{"formula": "gaseous AlMe2(hmds)", "case": "name: (bis(trimethylsilyl)amido)dimethylaluminium", "xc": "G0W0@ωB97X-D3(BJ)//ωB97X-D3(BJ)", "remark": "not checked against measurements", "binding energy of occupied level 8 counted down from the HOMO, degenerate levels counted once [eV]": 13.5, "binding energy of occupied level 9 counted down from the HOMO, degenerate levels counted once [eV]": 13.8, "binding energy of occupied level 10 counted down from the HOMO, degenerate levels counted once [eV]": 14.2, "binding energy of occupied level 11 counted down from the HOMO, degenerate levels counted once [eV]": 14.6, "binding energy of occupied level 12 counted down from the HOMO, degenerate levels counted once [eV]": 15.2, "binding energy of occupied level 13 counted down from the HOMO, degenerate levels counted once [eV]": 16.4}
{"formula": "gaseous SbOBr3", "case": "name: tribromooxoantimony", "xc": "G0W0@ωB97X-D3(BJ)//ωB97X-D3(BJ)", "remark": "not checked against measurements", "binding energy of occupied level 8 counted down from the HOMO, degenerate levels counted once [eV]": 25.0, "binding energy of occupied level 9 counted down from the HOMO, degenerate levels counted once [eV]": 25.7, "binding energy of occupied level 10 counted down from the HOMO, degenerate levels counted once [eV]": 28.3}
{"formula": "gaseous TeEtF", "case": "name: ethylfluorotellurium", "xc": "G0W0@ωB97X-D3(BJ)//ωB97X-D3(BJ)", "remark": "not checked against measurements", "binding energy of occupied level 8 counted down from the HOMO, degenerate levels counted once [eV]": 16.1, "binding energy of occupied level 9 counted down from the HOMO, degenerate levels counted once [eV]": 19.3, "binding energy of occupied level 10 counted down from the HOMO, degenerate levels counted once [eV]": 21.4, "binding energy of occupied level 11 counted down from the HOMO, degenerate levels counted once [eV]": 24.9, "binding energy of occupied level 12 counted down from the HOMO, degenerate levels counted once [eV]": 35.5}
{"formula": "gaseous GaMe(NH2)2", "case": "name: diamido(methyl)gallium", "xc": "G0W0@ωB97X-D3(BJ)//ωB97X-D3(BJ)", "remark": "not checked against measurements", "binding energy of occupied level 8 counted down from the HOMO, degenerate levels counted once [eV]": 22.1, "binding energy of occupied level 9 counted down from the HOMO, degenerate levels counted once [eV]": 24.9, "binding energy of occupied level 10 counted down from the HOMO, degenerate levels counted once [eV]": 25.5, "binding energy of occupied level 11 counted down from the HOMO, degenerate levels counted once [eV]": 26.4, "binding energy of occupied level 12 counted down from the HOMO, degenerate levels counted once [eV]": 26.4}
{"formula": "gaseous SnCpCl3", "case": "name: trichloro(cyclopentadienyl)tin", "xc": "G0W0@ωB97X-D3(BJ)//ωB97X-D3(BJ)", "remark": "not checked against measurements", "binding energy of occupied level 8 counted down from the HOMO, degenerate levels counted once [eV]": 14.5, "binding energy of occupied level 9 counted down from the HOMO, degenerate levels counted once [eV]": 14.7, "binding energy of occupied level 10 counted down from the HOMO, degenerate levels counted once [eV]": 16.9, "binding energy of occupied level 11 counted down from the HOMO, degenerate levels counted once [eV]": 17.8, "binding energy of occupied level 12 counted down from the HOMO, degenerate levels counted once [eV]": 18.4, "binding energy of occupied level 13 counted down from the HOMO, degenerate levels counted once [eV]": 18.8}
{"formula": "gaseous SnCl3(OEt)", "case": "name: trichloro(ethoxo)tin", "xc": "G0W0@ωB97X-D3(BJ)//ωB97X-D3(BJ)", "remark": "not checked against measurements", "binding energy of occupied level 8 counted down from the HOMO, degenerate levels counted once [eV]": 14.1, "binding energy of occupied level 9 counted down from the HOMO, degenerate levels counted once [eV]": 15.0, "binding energy of occupied level 10 counted down from the HOMO, degenerate levels counted once [eV]": 16.1, "binding energy of occupied level 11 counted down from the HOMO, degenerate levels counted once [eV]": 16.5, "binding energy of occupied level 12 counted down from the HOMO, degenerate levels counted once [eV]": 17.6, "binding energy of occupied level 13 counted down from the HOMO, degenerate levels counted once [eV]": 21.0}
{"formula": "gaseous InF3(py)", "case": "name: trifluoro(pyridine)indium", "xc": "G0W0@ωB97X-D3(BJ)//ωB97X-D3(BJ)", "remark": "not checked against measurements", "binding energy of occupied level 8 counted down from the HOMO, degenerate levels counted once [eV]": 14.5, "binding energy of occupied level 9 counted down from the HOMO, degenerate levels counted once [eV]": 15.0, "binding energy of occupied level 10 counted down from the HOMO, degenerate levels counted once [eV]": 15.4, "binding energy of occupied level 11 counted down from the HOMO, degenerate levels counted once [eV]": 16.3, "binding energy of occupied level 12 counted down from the HOMO, degenerate levels counted once [eV]": 16.4, "binding energy of occupied level 13 counted down from the HOMO, degenerate levels counted once [eV]": 17.5}